{"compound": "Ir", "space_group": "Fm3̄m", "system": "Ir-site Fe at the (111) ISF", "method": "DFT (r2SCAN)", "remark": "not checked against measurements", "ΔE_seg (site adjacent to the fault plane, nearest position, negative = segregation favored) [eV]": -0.291}
{"compound": "substitutional F impurity at a lattice site 4.6 Å beneath the (100) surface of Mo", "system": "F does not stay on-site when relaxed", "method": "rev-vdW-DF2", "F z-coordinate relative to the top atoms of the clean slab (positive towards vacuum) [Å]": -4.55, "F displacement from the ideal lattice site [Å]": 1.03, "distance from the fluorine atom to its nearest molybdenum neighbor [Å]": 2.20, "net Bader charge of F [e]": -0.77, "max. host atom displacement [Å]": 0.08}
{"compound": "GaN", "space_group": "F4̄3m", "system": "Na interstitial at the (111) intrinsic stacking fault, charge state +1", "method": "DFT (r2SCAN)", "Bader charge of Na at the lowest-energy site in the fault [e]": 0.79, "shortest interatomic distance from Na at its lowest-energy position in the fault [Å]": 2.129, "Bader charge of Na far from the fault [e]": 0.77, "Na nearest-neighbour distance far from the fault plane [Å]": 2.02}
{"compound": "amorphous indium zinc oxide with an atomic In:Zn ratio of 1:3", "system": "In atom (neighbours O at 2.05, 2.09, 2.13, 2.31 and 2.45 Å; nearest metal Zn at 2.96 Å; 5.03 Å from the defect) at an O vacancy (charge +1; the missing O was bonded to 2 In and 2 Zn; nearest metals In at 1.8 Å, Zn at 2.3 Å, In at 2.6 Å, Zn at 3.2 Å and Zn at 3.3 Å)", "method": "DFT (r2SCAN)", "remark": "not checked against measurements; a learned potential made the glass; it may ionize in a larger cell; this method's Ga and In couplings were 30 to 70% too small in two measured radicals; the isotropic part lacks core polarization; this form is never the stable one in HSE06", "¹¹⁵In isotropic hyperfine coupling constant [MHz]": 77.1, "¹¹⁵In hyperfine interaction along the principal axis of weakest coupling [MHz]": 75.6, "middle eigenvalue of the In-115 hyperfine matrix (ordered by magnitude) [MHz]": 76.0, "largest-magnitude principal value of the ¹¹⁵In hyperfine tensor [MHz]": 79.7}
{"compound": "Si(111), with one H on each top Si atom", "system": "etch step (*Si)GeH2F → *SiF + GeH2(g) (GeH2 leaving), 1.15 nm² cell", "method": "r²SCAN+rVV10", "remark": "the saddle covers only part of the step", "zero-point correction to the activation barrier [eV]": -0.06}
{"compound": "ALD surface step N₂H₄* + Cl* → NH₂NH* + HCl* on Rh(111) with 4.0 nm⁻² of preadsorbed Cl", "system": "cell cross-section 1.01 nm^2", "method": "optB88-vdW//rev-vdW-DF2", "remark": "the same calculation in rev-vdW-DF2 missed its lab check on clean surfaces' barriers; an adsorbed state may be short-lived", "reverse barrier height, Eb,rev, from products at infinite separation on the surface [eV]": 0.24}
{"compound": "gas-phase reaction ReF → Re + F", "method": "a collision-limit estimate on r²SCAN-D4//PBE0-D3(BJ)", "remark": "not checked against measurements; a ground state's spin is unsure", "log10 of the upper limit to the high-pressure-limit rate constant (s⁻¹) at 200 °C": -32.6, "log10 of the upper limit to the high-pressure-limit rate constant (s⁻¹) at 300 °C": -24.3, "log10 of the upper limit to the high-pressure-limit rate constant (s⁻¹) at 400 °C": -18.5}
{"compound": "O atom elimination from NCO upon gas-phase electron capture to leave the CN⁻ anion", "system": "parent molecule: the neutral radical of the isocyanato ligand", "method": "ωB97M-V//ωB97X-D3(BJ)", "remark": "not checked against measurements", "reaction threshold energy from thermochemistry at 0 K [eV]": 1.98}